Calculated properties

Task: estimate the DFT-PBEsol result for gold at the silicon position in zinc blende Ge0.5Si0.5 (ordered model, charge +1) (remark: rough, as its electronic state depends on the k-points; the force constants are rough).
Answer: on-site force constant of Au (softest direction) 7.4 eV/Å², on-site force constant of Au (intermediate direction) 7.4 eV/Å² and on-site force constant of Au (stiffest direction) 12.7 eV/Å²